DFT results

Crystal, Symmetry, System, Theory, Calculated minimum vertical band gap [eV], Strain energy Es [meV atom⁻¹], Direction-averaged in-plane stress σip (positive for tension) [GPa]
Ga2B3N5, Cm, +0.75% biaxial strain in the (010) plane, hybrid DFT (HSE06), 5.046, 1.758, 5.361